First-principles data

At the harmonic transition-state theory on RPBE//rev-vdW-DF2 level, the reaction Ir(EtCp)(chd)* → Ir(cyclo[C(CHCH3)CHCHCHCH])(chd)* + H* on Ir(111) precovered with 1.2 (EtCp) per nm² (1.61 nm² cell, chd: 1,3-cyclohexadiene) (remark: may be too fast, as any rise to the separated fragments isn't counted; the reactant is unbound in this method, so this means little) shows a log10(k_f/s⁻¹) at 200 °C of 4.8, a log10(k_f/s⁻¹) at 300 °C of 6.3 and a log10(k_f/s⁻¹) at 400 °C of 7.3.